Calculated properties

formula; symmetry; experimental value; method; remark; computed VBM–CBM gap [eV]
As5 Cd6 Ra2; R-3m; -; r2SCAN+rVV10; -; 0.0
potassium yttrium carbonate (KY(CO3)2); C2/c; -; r2SCAN meta-GGA; -; 4.5
Y5GaGe2; Cmcm; -; r2SCAN meta-GGA; -; 0.0
B2 N1 Zr2; R-3m; -; r2SCAN meta-GGA; -; 0.0
B2 Ca2 Mg1 O6; C2/m; -; DD-r2SCANH; -; 8.2
Ba2 I6 Sr1; I4/mmm; -; HSE06 hybrid DFT; -; 4.2
Br1 H4 I3 Sr4; P3m1; -; DD-r2SCANH with spin-orbit coupling; -; 4.3
cesium dithionate (Cs2S2O6); P6_3mc; -; HSE06 hybrid DFT; -; 7.0
La2YbRh2; Cmmm; -; r2SCAN meta-GGA; -; 0.0
AlTeI; P63mc; -; HSE06 hybrid DFT; -; 2.4
Al1 Re2 Si2; I4/mmm; -; GGA-PBE; -; 0.0
ThNiAsN; P4/nmm; band gap 0 eV (a metal, no gap); r2SCAN+rVV10; -; 0.0
B1 Be1 Zr1; Imma; -; r2SCAN+rVV10; -; 0.0
Er2PdGe6; Amm2; -; r2SCAN meta-GGA; 4f levels left out; 0.0
K1 Pt2 Se3; R-3m; -; HSE06 hybrid DFT; -; 1.6
Cl4 Pd1 Tl2; P4/mmm; -; HSE06 hybrid DFT; -; 1.9